First-principles data

SevenNet-l3i5 (machine-learned potential) run on CoAuNi2Si4 (Pm) finished: minimum optical phonon frequency ω_min at the Γ point (imaginary modes negative) = 63.19 cm⁻¹
PET-OMat-S (machine-learned potential) run on ScTaO4 (P-4m2) finished: minimum optical phonon frequency ω_min at the Γ point (imaginary modes negative) = -118.7 cm⁻¹
SevenNet-0 (machine-learned potential) run on ScNaF4 (R-3m, No. 166) finished: minimum optical phonon frequency ω_min at the Γ point (imaginary modes negative) = 121.8 cm⁻¹
PBEsol run on K2TaBiO6 (Fm-3m, No. 225) finished: minimum optical phonon frequency ω_min at the Γ point (imaginary modes negative) = 68.19 cm⁻¹, n_e − n_o = 0.000
AM05 run on ZrSiO4 (F-43m, No. 216) finished: minimum optical phonon frequency ω_min at the Γ point (imaginary modes negative) = 53.12 cm⁻¹
PBEsol run on ScHf2TaO8 (I-4) finished: minimum optical phonon frequency ω_min at the Γ point (imaginary modes negative) = 74.10 cm⁻¹, direction-averaged optical dielectric constant = 5.359, directionally averaged long-wavelength refractive index = 2.315, n_e − n_o = -0.111
rev-vdW-DF2 run on HfSSe (P2/m) finished: minimum optical phonon frequency ω_min at the Γ point (imaginary modes negative) = 41.27 cm⁻¹
PET-MAD-S 1.6+D3(BJ) (machine-learned potential) run on GeSSe (P3m1, No. 156) finished: minimum optical phonon frequency ω_min at the Γ point (imaginary modes negative) = 137.9 cm⁻¹